Computed values

PBE predicts that Ge3CSi12 in Pm has a density of electronic states g(E) within roughly 0.4 eV on either side of the Fermi level of 0.072 states/eV per atom. r²SCAN+rVV10 gives HfSi$_{8}$Ti$_{2}$Zr in Cm, monoclinic a density of electronic states g(E) within roughly 0.4 eV on either side of the Fermi level of 0.242 states/eV per atom. PBEsol predicts that P-site Sb (Sb$_{\mathrm{P}}$) in FeLiP in P4/nmm, tetragonal (dopant: Sb, 12.5%) has a density of electronic states g(E) within roughly 0.4 eV on either side of the Fermi level of 0.530 states/eV per atom. r2SCAN gives cobalt ditelluride in Pnnm, orthorhombic a density of electronic states g(E) within roughly 0.4 eV on either side of the Fermi level of 0.765 states/eV per atom. AM05 predicts that a neutral Ge-on-Pt antisite (next to 2 Ge, 6 Pt and 2 Si) in Pt8GeSi3 in C2/m (24-atom cell) has a density of electronic states g(E) within roughly 0.4 eV on either side of the Fermi level of 0.365 states/eV per atom. r²SCAN+rVV10 gives a neutral S-on-W antisite defect (S$_{\mathrm{W}}$) (site 2 of 2) in MoS$_{8}$TaW$_{2}$ in P3m1, trigonal (36 atoms/cell) a density of electronic states g(E) within roughly 0.4 eV on either side of the Fermi level of 0.226 states/eV per atom. PBE gives AgIn$_{3}$ in P6$_{3}$/mmc, hexagonal a density of electronic states g(E) within roughly 0.4 eV on either side of the Fermi level of 0.413 states/eV per atom. LDA predicts that Al-site Cd (Cd$_{\mathrm{Al}}$) (next to 9 Al and 3 Mo) in Al$_{5}$Mo in P$\bar{1}$, triclinic (site fraction 1/30) has a density of electronic states g(E) within roughly 0.4 eV on either side of the Fermi level of 0.220 states/eV per atom. PBEsol gives Ru substituting for Co in CoNi3Al4 in R-3m (1 in 4) a density of electronic states g(E) within roughly 0.4 eV on either side of the Fermi level of 0.507 states/eV per atom. rSCAN predicts that a sheet of CuTe has a density of electronic states g(E) within roughly 0.4 eV on either side of the Fermi level of 0.352 states/eV per atom. r2SCAN gives Nb$_{2}$SnV in Ama2, orthorhombic (remark: doubtful) a density of electronic states g(E) within roughly 0.4 eV on either side of the Fermi level of 1.043 states/eV per atom. PBEsol gives Se substituting for N in TiN in I4/mmm (under -0.75% of biaxial strain in the (001) plane, 1 in 16) a density of electronic states g(E) within roughly 0.4 eV on either side of the Fermi level of 0.398 states/eV per atom. PBEsol predicts that rock-salt ZnTe in Fm-3m has a density of electronic states g(E) within roughly 0.4 eV on either side of the Fermi level of 0.404 states/eV per atom. BLYP gives W-site Fe (Fe$_{\mathrm{W}}$) in MoW$_{2}$ in I4/mmm, tetragonal (site fraction 1/18) a density of electronic states g(E) within roughly 0.4 eV on either side of the Fermi level of 0.722 states/eV per atom. rev-vdW-DF2 predicts that Ba$_{2}$NbS$_{6}$Ti in P$\bar{3}$m1, trigonal (remark: doubtful: the average over energy may be far from the value at the Fermi level itself, and can even change the other way) has a density of electronic states g(E) within roughly 0.4 eV on either side of the Fermi level of 0.149 states/eV per atom. PBE gives N-site P (P$_{\mathrm{N}}$) in MoNTa in P4/nmm, tetragonal (site fraction 1/8) a density of electronic states g(E) within roughly 0.4 eV on either side of the Fermi level of 0.287 states/eV per atom. PBEsol gives MoS$_{3}$SeTa in P3m1, trigonal a density of electronic states g(E) within roughly 0.4 eV on either side of the Fermi level of 0.350 states/eV per atom. r²SCAN+D3(BJ) gives N$_{3}$Nb$_{2}$Ti in P2$_{1}$/m, monoclinic a density of electronic states g(E) within roughly 0.4 eV on either side of the Fermi level of 0.369 states/eV per atom. PBE gives Al$_{9}$Sr$_{5}$ in R$\bar{3}$m, rhombohedral a density of electronic states g(E) within roughly 0.4 eV on either side of the Fermi level of 0.456 states/eV per atom. PBEsol predicts that Sn-site In (In$_{\mathrm{Sn}}$) (next to 3 Ge and 1 Sn) in Ge$_{3}$SiSn$_{4}$ in P3m1, trigonal (+3% biaxial strain in the (0001) plane (indexed on the ordered cell), 6.25% In doping) has a density of electronic states g(E) within roughly 0.4 eV on either side of the Fermi level of 0.173 states/eV per atom. PBEsol predicts that Ti-site Sc (Sc$_{\mathrm{Ti}}$) in hexagonal titanium diboride (site fraction 1/8) has a density of electronic states g(E) within roughly 0.4 eV on either side of the Fermi level of 0.128 states/eV per atom. PBEsol predicts that Mo$_{3}$W in P4/mmm, tetragonal (at a (001) biaxial strain of +1.5%) has a density of electronic states g(E) within roughly 0.4 eV on either side of the Fermi level of 0.601 states/eV per atom. PBE predicts that a neutral N vacancy (V$_{\mathrm{N}}$) in N$_{2}$NbTa in P$\bar{6}$m2, hexagonal (36 atoms/cell) (remark: doubtful) has a density of electronic states g(E) within roughly 0.4 eV on either side of the Fermi level of 0.193 states/eV per atom. revTPSS predicts that GeScBiSe2Te2 in Pmm2 (remark: doubtful) has a density of electronic states g(E) within roughly 0.4 eV on either side of the Fermi level of 0.109 states/eV per atom.